Simulation summary

| compound | symmetry | system | functional | remark | cell volume per atom [Å3/atom] |
|---|---|---|---|---|---|
| GaInNSb | P2221, no. 17 | - | MACE-MPA-0 (machine-learned potential) | doubtful: it relaxed to a cell whose proportions differ from the given one's by over 8% | 21.7 |
| ScGa3O6 | R32, no. 155 | - | DFT (PBE) | - | 10.5 |
| Mg2Zn3O5 | I-4m2 | at 12 GPa | PET-OMat-S (machine-learned potential) | - | 11.3 |
| GeTiN2 | R-3m, no. 166 | - | SevenNet-l3i5 (machine-learned potential) | - | 11.4 |
| WMoPdSi3 | Amm2 | - | DFT (PBEsol) | - | 13.9 |
| Bi2In3Ag3 | Pmm2, no. 25 | at 4 GPa | MACE-MPA-0 (machine-learned potential) | - | 23.3 |
| Ta2LiNaO6 | R3, no. 146 | -4.5% uniaxial strain along [11-20] | PET-OMAD-S (machine-learned potential) | - | 11.0 |
| CdHf2 | I4/mmm, no. 139 | - | DFT (PBE) | - | 22.0 |